Within ωB97X-D3(BJ), the gas-phase ligand exchange MoOF4 + TiCl4 → MoOClF3 + TiCl3F is found to have a Mo-F distance (reacting bond in the first reactant) of 1.84 Å, a Mo-F Mayer bond order (reacting bond in the first reactant) of 0.90, a Hirshfeld charge on the Mo in the first reactant of 1.13 e, a Ti-Cl distance (reacting bond in the second reactant) of 2.16 Å, a Ti-Cl Mayer bond order (reacting bond in the second reactant) of 1.20 and a Hirshfeld charge on the Ti in the second reactant of 0.42 e.